With PBEsol0, we obtain for ordered Mg0.75Zn0.25O (space group #156) (+2% [0001] uniaxial strain) a computed smallest valence-to-conduction band gap at the same k-point of 4.388 eV.